Calculated properties

Formula, Space group, Functional, Energy separation between the spin-up and spin-down conduction band minima [eV]
Ce2CdO2Se2, P4_2/nmc, r2SCAN, 0.21